r2SCAN+rVV10 predicts that the (010) AgZnGaS₃ surface (space group No. 8) has an IP of 6.14 eV.
DFT-r2SCAN predicts that the (010) surface of LaAuS2 (space group Pnnm) has an IP of 6.31 eV.